Calculated properties

[PBEsol on r2SCAN+rVV10 geometries] a free-standing (011) film of 8 cation layers cut from antipolar orthorhombic (Pbca) ZrO2, indexed on a 10.1 × 5.3 × 5.1 Å cell, with 6 H2O taken up on each face per 74 Å² cell (remark: not checked against measurements): energy relative to the bulk monoclinic (P21/c) phase and free H2O at 0 K = -23.5 meV per cation, energy of the crystal that it was cut from relative to the bulk monoclinic (P21/c) phase = 41.0 meV per cation